First-principles data

3C-SiC (F-43m) containing 3.0×10²¹ cm⁻³ of substitutional Al_Si (6.25% of the Si sublattice), without spin-orbit coupling, periodic arrangement of neutral dopant atoms, undoped bulk r2SCAN cell dimensions | LAK on r²SCAN geometries (remark: the same calculation in HSE06 missed its lab check) | optical effective mass m*_opt (undoped host, rigid bands, same hole concentration): 0.736 mₑ | unscreened free-carrier plasma energy from rigid emptying of the undoped host's valence bands to the same hole concentration: 2.38 eV
2H-MoTe2 (P63/mmc) with 12.5% of the Mo atoms replaced by Ta (1.6×10²¹ cm⁻³), bulk layered host at its undoped r2SCAN+rVV10 lattice constants, regularly spaced neutral dopants, without spin-orbit effects | r²SCAN on r²SCAN+rVV10 geometries (remark: the same calculation in HSE06 missed its lab check) | optical effective mass m*_opt (undoped host, rigid bands, same hole concentration): 1.42 mₑ | unscreened free-carrier plasma energy from rigid emptying of the undoped host's valence bands to the same hole concentration: 1.25 eV